First-principles data

LaTi2SnC in P4/mmm was studied in HSE06 hybrid DFT, where its net spin moment equals 0.6 μB per atom.

MnIr2Al3 in P4/mmm was studied in DFT-LDA, where its net spin moment equals 0.2 μB per atom.